formula  symmetry  case  theory  ²⁵Mg quadrupolar coupling constant C_Q [MHz]  site spin magnetisation (Voronoi-cell integration) [electrons]
MgO  Fm-3m  B–vacancy defect pair (B(Mg)–V(O)), charge +2, spin 1/2, about Cs symmetry, nucleus: Mg with 5 O at 2.03 to 2.10 Å, with the most spin  r2SCAN on HSE06 geometries  3.96  0.157